At the PBEsol on HSE06 geometries level, tantalum replacing silicon (Ta_{Si}) in zinc-blende SiGe (F-43m, cubic) (an ordered alloy, charge 0, spin 1/2, about D2d symmetry, nucleus: Ge with 4 Si at 2.40 Å, 8.21 Å from the atom with the most spin, mean of 8 alike) shows a net spin within the atom's Voronoi cell of 0.001 electrons.